Formula, System, Method, Remark, Result
beta-silicon nitride, "interstitial hydrogen neighboring aluminum replacing silicon, charge -1, spin 1/2, about Cs symmetry, nucleus: N with 3 Si at 1.74 Å, 2.51 Å from the atom with the most spin", HSE, this charge is never the stable one, a_iso(¹⁴N) 4.41 MHz; ¹⁴N dipolar HFCC A_dip (A∥ = A_iso + 2A_dip) 2.25 MHz; ¹⁴N quadrupole coupling constant e²qQ/h -2.36 MHz; electric field gradient asymmetry parameter 0.08; Voronoi spin population of the atom 0.036 electrons; spin-up minus spin-down s occupation in the atom's PAW sphere 0.002 electrons
c-boron nitride, nickel replacing boron, HSE, this method missed its lab check, highest thermodynamically stable charge state 1 e; minimum stable charge q_min -2 e
clean silicon (001) surface with a 2×1 reconstruction, "reaction AsH3(g) → AsH2* + H* (dissociative adsorption; AsH2 goes to the Si atom and H to the C atom) at the two atoms of one dimer (bare Si and bare C), periodic surface cell, 2.36 nm²", rev-vdW-DF2//r²SCAN+rVV10, r2SCAN+rVV10 missed its lab check on barriers, forward reaction barrier from the adsorbed state 0.55 eV; transition-state energy relative to the separated reactants -0.01 eV; ΔE‡_rev 2.39 eV
an O vacancy in a stack of amorphous SiO2 between W(110) electrodes with 1.8 more O per nm², "7.5 Å from the electrode's outer plane at interface 1, in the amorphous SiO2, at a site bonded to 2 Si, 8.8×10¹³ per cm²", LAK, one site in one model, charge state of the defect when the electrode sets the Fermi level 0.00 e; defect-to-electrode electron transfer (Bader charge analysis) 0.14